| crystal | symmetry | system | theory | remark | result |
|---|---|---|---|---|---|
| PbCuF4 | C2/m | - | SevenNet-l3i5 (machine-learned potential) | - | compression modulus 36 GPa |
| hexagonal Hf₄AlC₂Te | P-6m2 | (11-20) slab, 6.7 Å film | optB88-vdW | doubtful: it includes the strain energy of another functional's geometry | surface energy 1.92 J m-2 |
| trigonal Ba₃SrTa₂O₉ | P-3m1 | cesium dopant on a barium site (12-fold site), 11.1% Cs | HSE06 | - | net spin magnetization integrated over the cell 1 Bohr magnetons; maximum site-projected spin moment 0.141 Bohr magnetons |
| monoclinic Mg₃Cd₃S₂Se₄ | Cm | - | r2SCAN | - | a-axis lattice constant 15.52 Å; lattice parameter b 4.224 Å; c-axis length 9.995 Å |
| tetragonal Ca₃PClI₂ | P4/mmm | - | HSE06 | - | average volume per atom 31.6 Å³/atom |
| tetragonal CaNi₄Ge₆ | I-42m | (001) slab, 13.1 Å film | r2SCAN+rVV10 | - | surface energy 0.91 J m-2 |
| MgSb₂F₈ | - | neutral fluorine monovacancy (site 1 of 3) in a sheet, 33-atom cell | r2SCAN+D3(BJ)-ATM | - | net spin magnetization integrated over the cell 1 Bohr magnetons; maximum site-projected spin moment 0.166 Bohr magnetons |
| tetragonal Pt₉ZnSn₂ | P4/mmm | neutral tin-on-platinum antisite (site 4 of 4), 24-atom cell | r2SCAN | - | density of states within about 0.4 eV of the Fermi energy 0.290 states/eV per atom |
| cubic Nb₃Sb₂Te₅ | I-43m | tantalum dopant on a niobium site, 1 in 12 | HSE06 | - | theoretical maximum gap around the Fermi energy 1.243 eV; theoretical energy gap between occupied and unoccupied states 1.243 eV |
| tetragonal CuO | P4₂/mmc | neutral copper monovacancy, under +1.5% of biaxial strain in the (001) plane, 32-atom cell, Cu-rich | WC | doubtful: it includes the strain energy of another functional's geometry | formation energy 1.83 eV |
| Rb2KCu3As2 | R-3m | - | HSE06 | - | compression modulus 24 GPa |
| MgPb4S5 | Immm | neutral S vacancy (site 3 of 3), 30-atom cell, from the pure elements | TM | doubtful: it includes the strain energy of another functional's geometry | formation energy 2.21 eV |